First-principles data

With LAK with a full core hole on r2SCAN geometries, we obtain for the O atom (of those within 4 Å) whose 1s level changes most at an O vacancy (charge 0) in amorphous InGaZnO4 of low density (5.24 g/cm³) (remark: such values missed their lab check; a learned potential made the glass; some sites include a lasting rearrangement of the glass) a center of gravity of the O K-edge absorption from 528 to 548 eV (mean of 17 sites, 1 eV broadening, energy scale calibrated to the measured ZnO peak) of 538.46 eV, an O K-edge XANES centroid energy (min. of 17 sites, range 528–548 eV, broadening 1 eV, calibrated to the expt. ZnO peak) of 538.03 eV, a center of gravity of the O K-edge absorption spectrum between 528 and 548 eV (broadened by 1 eV, calibrated against the measured peak of ZnO, highest of 17 sites) of 538.76 eV, a 1σ scatter in the centre of gravity of the oxygen K-edge absorption among 17 sites of 0.23 eV, an O K-edge XAS centroid (528–548 eV, 1 eV broadening, calibrated to the measured ZnO peak), averaged over the 4 sites bonded to 1 In and 2 Ga of 538.53 eV and an O K-edge XAS centroid (528–548 eV, 1 eV broadening, calibrated to the measured ZnO peak, averaged over the 3 O sites bonded to 1 In, 1 Ga and 1 Zn) of 538.41 eV.
Calculations on a random O atom in amorphous form of In$_{2}$O$_{3}$ (defect-free) with r2SCAN with a full core hole (remark: such values missed their lab check; a learned potential made the glass) yield a center of gravity of the O K-edge absorption from 528 to 548 eV (mean of 32 sites, 1 eV broadening, energy scale calibrated to the measured ZnO peak) of 538.22 eV, an O K-edge XANES centroid energy (min. of 32 sites, range 528–548 eV, broadening 1 eV, calibrated to the expt. ZnO peak) of 537.64 eV, a center of gravity of the O K-edge absorption spectrum between 528 and 548 eV (broadened by 1 eV, calibrated against the measured peak of ZnO, highest of 32 sites) of 538.56 eV, a 1σ scatter in the centre of gravity of the oxygen K-edge absorption among 32 sites of 0.23 eV, a normalized first moment of the O K-edge absorption spectrum over 528–548 eV (1 eV broadening, calibrated to the measured ZnO peak, 13-site average for O bound to 3 In) of 538.26 eV and a normalized first moment of the O K-edge absorption spectrum over 528–548 eV (1 eV broadening, calibrated to the measured ZnO peak, 19-site average for O bound to 4 In) of 538.19 eV.
Calculations on the O atom (of those within 4 Å) whose 1s level changes most at an O vacancy (charge 0) in non-crystalline In–Ga–Zn oxide with [In]:[Ga]:[Zn] = 3:1:2 with r2SCAN with half a core hole (remark: such values missed their lab check; a learned potential made the glass; some sites may ionize in a larger cell; some sites include a lasting rearrangement of the glass) yield a center of gravity of the O K-edge absorption spectrum between 528 and 548 eV (broadened by 1 eV, calibrated against the measured peak of ZnO, highest of 14 sites) of 539.25 eV, a 1σ scatter in the centre of gravity of the oxygen K-edge absorption among 14 sites of 0.29 eV, an O K-edge XAS onset shift vs. the same atom without the defect (mean of 14 sites) of -0.34 eV, an O K-edge absorption onset shift relative to the same atom without the defect, minimum over 14 sites of -0.87 eV, an O K-edge absorption onset shift relative to the same atom without the defect, maximum over 14 sites of 0.10 eV and a 1σ scatter of the energy shift of the O K-edge XAS onset over 14 sites of 0.27 eV.
With LAK with a full core hole on r2SCAN geometries, we obtain for a random O atom in non-crystalline In–Ga–Zn oxide with [In]:[Ga]:[Zn] = 1:2:1 (defect-free) (remark: such values missed their lab check; a learned potential made the glass) a center of gravity of the O K-edge absorption spectrum between 528 and 548 eV (broadened by 1 eV, calibrated against the measured peak of ZnO, highest of 32 sites) of 539.08 eV, a 1σ scatter in the centre of gravity of the oxygen K-edge absorption among 32 sites of 0.29 eV, an O K-edge XAS centroid (528–548 eV, 1 eV broadening, calibrated to the measured ZnO peak), averaged over the 3 sites bonded to 2 Ga and 1 Zn of 538.62 eV, an O K-edge XAS centroid (528–548 eV, 1 eV broadening, calibrated to the measured ZnO peak), averaged over the 4 sites bonded to 2 In and 1 Ga of 538.44 eV, an O K-edge XAS centroid (528–548 eV, 1 eV broadening, calibrated to the measured ZnO peak, averaged over the 4 O sites bonded to 2 In, 1 Ga and 1 Zn) of 538.67 eV and an O K-edge XAS centroid (528–548 eV, 1 eV broadening, calibrated to the measured ZnO peak), averaged over the 5 sites bonded to 1 In and 2 Ga of 538.45 eV.
With r2SCAN with half a core hole, we obtain for the O atom (of those within 4 Å) whose 1s level changes most at an O vacancy (charge +2) in non-crystalline In–Ga–Zn oxide with [In]:[Ga]:[Zn] = 1:3:6 (remark: such values missed their lab check; a learned potential made the glass; some sites aren't minima in HSE06; some sites include a lasting rearrangement of the glass) an O K-edge XAS centroid (528–548 eV, 1 eV broadening, calibrated to the measured ZnO peak, averaged over the 3 O sites bonded to 1 In, 1 Ga and 1 Zn) of 538.72 eV, an O K-edge XAS centroid (528–548 eV, 1 eV broadening, calibrated to the measured ZnO peak, averaged over the 4 O sites bonded to 1 In, 1 Ga and 2 Zn) of 538.76 eV, an O K-edge XAS onset shift vs. the same atom without the defect (mean of 17 sites) of -0.28 eV, an O K-edge absorption onset shift relative to the same atom without the defect, minimum over 17 sites of -1.35 eV, an O K-edge absorption onset shift relative to the same atom without the defect, maximum over 17 sites of 0.54 eV and a 1σ scatter of the energy shift of the O K-edge XAS onset over 17 sites of 0.51 eV.